r2SCAN meta-GGA run on SnAg2Ca3 [Cmcm, No. 63] finished: volume = 27.9 Å³ per atom